Simulation summary

With HSE03, we obtain for B20 PtAl (P213) a density of electronic states g(E) within roughly 0.4 eV on either side of the Fermi level of 0.207 states/eV per atom.
With HSE06, we obtain for the (110) surface of Co3Cu (P4/mmm) (5.2 Å film) (remark: doubtful: it includes the strain energy of another functional's geometry) a surface energy of 1.6 J/m².